Computed values

As2SO (P-1, no. 2) was studied in rVV10, where its mean O–neighbor distance (2 nearest neighbors) equals 1.876 Å.